compound, symmetry, system, method, remark, result
LiLa2VO6, P-1, electrons, HSE06 + SOC, "The electrons are so heavy that they may hop rather than move in bands, which the calculation assumes", 600 K Seebeck coefficient when doped to 1e+18 carriers per cubic centimeter -819 uV/K; 600 K Seebeck coefficient when doped to 1e+19 carriers per cubic centimeter -621 uV/K; 600 K Seebeck coefficient when doped to 1e+20 carriers per cubic centimeter -422 uV/K; 600 K Seebeck coefficient when doped to 1e+21 carriers per cubic centimeter -222 uV/K
strontium gallium oxide (Sr3Ga4O9), #2, electron carriers, HSE06 + SOC, -, 600 K Seebeck coefficient when doped to 1e+18 carriers per cubic centimeter -461 uV/K; 600 K Seebeck coefficient when doped to 1e+19 carriers per cubic centimeter -266 uV/K; 600 K Seebeck coefficient when doped to 1e+20 carriers per cubic centimeter -102 uV/K
potassium copper antimonide (K5CuSb2), #166, electron carriers, HSE06 + SOC, -, 600 K Seebeck coefficient when doped to 1e+18 carriers per cubic centimeter -384 uV/K; 600 K Seebeck coefficient when doped to 1e+19 carriers per cubic centimeter -199 uV/K; 600 K Seebeck coefficient when doped to 1e+20 carriers per cubic centimeter -100 uV/K
indium gallium sulfide (InGaS3), #36, p-type transport, r2SCAN + SOC, -, 600 K Seebeck coefficient when doped to 1e+18 carriers per cubic centimeter 746 uV/K; 600 K Seebeck coefficient when doped to 1e+19 carriers per cubic centimeter 548 uV/K; 600 K Seebeck coefficient when doped to 1e+20 carriers per cubic centimeter 351 uV/K; 600 K Seebeck coefficient when doped to 1e+21 carriers per cubic centimeter 166 uV/K
CaCuScTe2Se, Cmcm, holes, r2SCAN + SOC, "The undoped crystal's own electrons and holes change the coefficient by 10 μV/K or more up to 10¹⁸ per cm³ at 600 K and up to 10¹⁹ at 900 K, and the second set's often at heavier doping and lower temperature too. Those values hang on the gap, and on giving electrons and holes the same relaxation time. r2SCAN usually makes a gap too narrow. HSE06 gives these bands a gap of 0.84 eV", 600 K Seebeck coefficient when doped to 1e+18 carriers per cubic centimeter 340 uV/K; 600 K Seebeck coefficient when doped to 1e+19 carriers per cubic centimeter 315 uV/K; 600 K Seebeck coefficient when doped to 1e+20 carriers per cubic centimeter 160 uV/K; 600 K Seebeck coefficient when doped to 1e+21 carriers per cubic centimeter 57 uV/K
zinc-blende InAs, -, electron carriers, HSE06 + SOC, -, 600 K Seebeck coefficient when doped to 1e+18 carriers per cubic centimeter -158 uV/K; 600 K Seebeck coefficient when doped to 1e+19 carriers per cubic centimeter -63 uV/K
sodium magnesium ruthenium hydride (Na2Mg2RuH8), #55, electron carriers, r2SCAN + SOC, -, 600 K Seebeck coefficient when doped to 1e+18 carriers per cubic centimeter -645 uV/K; 600 K Seebeck coefficient when doped to 1e+19 carriers per cubic centimeter -446 uV/K; 600 K Seebeck coefficient when doped to 1e+20 carriers per cubic centimeter -249 uV/K; 600 K Seebeck coefficient when doped to 1e+21 carriers per cubic centimeter -81 uV/K
rubidium calcium hydride (Rb2CaH4), #139, electron carriers, r2SCAN + SOC, -, 600 K Seebeck coefficient when doped to 1e+18 carriers per cubic centimeter -675 uV/K; 600 K Seebeck coefficient when doped to 1e+19 carriers per cubic centimeter -477 uV/K; 600 K Seebeck coefficient when doped to 1e+20 carriers per cubic centimeter -279 uV/K; 600 K Seebeck coefficient when doped to 1e+21 carriers per cubic centimeter -101 uV/K
SbAsSe3, #11, p-type transport, HSE06 + SOC, -, 600 K Seebeck coefficient when doped to 1e+18 carriers per cubic centimeter 388 uV/K; 600 K Seebeck coefficient when doped to 1e+19 carriers per cubic centimeter 464 uV/K; 600 K Seebeck coefficient when doped to 1e+20 carriers per cubic centimeter 273 uV/K; 600 K Seebeck coefficient when doped to 1e+21 carriers per cubic centimeter 94 uV/K
YPSe2S2, #2, p-type transport, HSE06 + SOC, -, 600 K Seebeck coefficient when doped to 1e+18 carriers per cubic centimeter 710 uV/K; 600 K Seebeck coefficient when doped to 1e+19 carriers per cubic centimeter 512 uV/K; 600 K Seebeck coefficient when doped to 1e+20 carriers per cubic centimeter 316 uV/K; 600 K Seebeck coefficient when doped to 1e+21 carriers per cubic centimeter 129 uV/K
Ca4Al2Si2O11, #5, electron carriers, r2SCAN + SOC, -, 600 K Seebeck coefficient when doped to 1e+18 carriers per cubic centimeter -502 uV/K; 600 K Seebeck coefficient when doped to 1e+19 carriers per cubic centimeter -307 uV/K; 600 K Seebeck coefficient when doped to 1e+20 carriers per cubic centimeter -134 uV/K; 600 K Seebeck coefficient when doped to 1e+21 carriers per cubic centimeter -56 uV/K
BaSr4S5, Immm, holes, HSE06 + SOC, -, 600 K Seebeck coefficient when doped to 1e+18 carriers per cubic centimeter 681 uV/K; 600 K Seebeck coefficient when doped to 1e+19 carriers per cubic centimeter 483 uV/K; 600 K Seebeck coefficient when doped to 1e+20 carriers per cubic centimeter 294 uV/K; 600 K Seebeck coefficient when doped to 1e+21 carriers per cubic centimeter 136 uV/K